DFT results

| crystal | space group | case | theory | remark | surface energy γ [J/m2] |
|---|---|---|---|---|---|
| cubic Fe<sub>7</sub>Co(100) | Im-3m, No. 229 | - | DFT-r2SCAN | - | 2.54 |
| orthorhombic Zr<sub>4</sub>ON<sub>3</sub>(130) | Cmmm, No. 65 | - | DFT-r2SCAN | - | 1.93 |
| orthorhombic YScAl(021) | Cmcm, No. 63 | - | DFT-r2SCAN | - | 1.38 |
| orthorhombic TlCuHf<sub>2</sub>Se<sub>5</sub>(010) | Cmcm, No. 63 | - | r2SCAN+rVV10 | - | 0.26 |
| tetragonal Na<sub>3</sub>Mo<sub>2</sub>N<sub>5</sub>(110) | I4<sub>1</sub>, No. 80 | - | DFT-r2SCAN | perhaps lowered by a distortion | 1.04 |
| orthorhombic Yb<sub>4</sub>Ni<sub>2</sub>C<sub>5</sub>(101) | Pmm2, No. 25 | - | DFT-r2SCAN | - | 1.26 |
| rhombohedral Pd<sub>3</sub>Ag<sub>4</sub>(0001) | R-3m, No. 166 | - | DFT-r2SCAN | - | 0.97 |
| C15 CaPt2 | Fd-3m | (331) surface | DFT-r2SCAN | - | 1.44 |
| tetragonal La<sub>5</sub>SbTe<sub>4</sub>(112) | I4/mmm, No. 139 | - | r2SCAN+rVV10 | - | 0.73 |
| rhombohedral Cs<sub>16</sub>OF<sub>15</sub>(11-23) | R-3m, No. 166 | - | DFT-r2SCAN | perhaps lowered by a distortion | 0.23 |
| rhombohedral LiCu<sub>6</sub>Au<sub>12</sub>(21-31) | R-3, No. 148 | - | DFT-r2SCAN | - | 1.08 |
| tetragonal BaZnAsF(102) | P4/nmm, No. 129 | - | r2SCAN+rVV10 | - | 0.63 |
| cubic ordered Cd<sub>0.125</sub>Zn<sub>0.875</sub>S(210) | F-43m, No. 216 | - | DFT-r2SCAN | - | 0.88 |
| tetragonal PZT 50/50(110) | I4mm, No. 107 | - | DFT-r2SCAN | - | 0.90 |
| trigonal K<sub>3</sub>V<sub>3</sub>O<sub>8</sub>(01-11) | P-3m1, No. 164 | - | r2SCAN+U+rVV10 | perhaps lowered by a distortion | 0.74 |
| Sc2V2C3 | C2/m | (001) surface | r2SCAN+rVV10 | - | 2.29 |